crystal  space group  case  method  remark  result
monoclinic Cd2 P3 Sb1 Sn2  C2  C on the Sb site  r2SCAN+rVV10 with HSE06 band edges  -  transition level above valence band (0/-1) 0.03 eV; transition level below conduction band (0/-1) 0.78 eV
monoclinic ZrO2  P2_1/c  Nb on the Zr site adjacent to Sr on the Zr site  r²SCAN  -  transition level above valence band (-1/-2) 3.60 eV; transition level above valence band (-2/-3) 4.12 eV
Ta3N5  Cmcm  La on Ta's site, site 8f at 0 0.13 0.56  HSE  -  transition level above valence band (+4/0) 0.67 eV; transition level below conduction band (+4/0) 1.57 eV; transition level above valence band (0/-2) 1.44 eV; transition level below conduction band (0/-2) 0.80 eV
monoclinic F5 Sr1 Y1  C2/c  Y vacancy  r2SCAN with HSE06 band edges  -  transition level above valence band (0/-1) 1.74 eV; transition level below conduction band (0/-1) 7.74 eV; transition level above valence band (-1/-2) 1.89 eV; transition level below conduction band (-1/-2) 7.59 eV; transition level above valence band (-2/-3) 2.72 eV; transition level below conduction band (-2/-3) 6.76 eV
orthorhombic Nb1 O4 Sb1  Pna2_1  Nb self-interstitial  HSE  further charges may be stable  transition level above valence band (+5/+4) 2.60 eV; transition level below conduction band (+5/+4) 1.12 eV; transition level above valence band (+4/0) 2.68 eV; transition level below conduction band (+4/0) 1.05 eV; transition level above valence band (0/-1) 3.10 eV; transition level below conduction band (0/-1) 0.62 eV
tetragonal Be2 Ge1 P4 Sn1  I-4  Be vacancy, site 2c at 0 0.5 0.25  r2SCAN with HSE06 band edges  further charges may be stable  transition level above valence band (+2/+1) 0.34 eV; transition level below conduction band (+2/+1) 1.29 eV; transition level above valence band (+1/-1) 0.71 eV; transition level below conduction band (+1/-1) 0.92 eV; transition level above valence band (-1/-2) 0.78 eV; transition level below conduction band (-1/-2) 0.85 eV
cubic Al3 As4 In1  P-43m  Al self-interstitial  r2SCAN with HSE06 band edges  further charges may be stable  transition level above valence band (+3/+2) 0.95 eV; transition level below conduction band (+3/+2) 1.23 eV; transition level above valence band (+2/+1) 1.09 eV; transition level below conduction band (+2/+1) 1.09 eV; transition level above valence band (+1/0) 2.09 eV; transition level below conduction band (+1/0) 0.09 eV
orthorhombic Mg1 O3 Se1  Pnma  F on the O site, site 8d at 0.18 0.08 0.36  r2SCAN with HSE06 band edges  -  transition level above valence band (+1/0) 2.42 eV; transition level below conduction band (+1/0) 3.20 eV; transition level above valence band (0/-1) 3.65 eV; transition level below conduction band (0/-1) 1.96 eV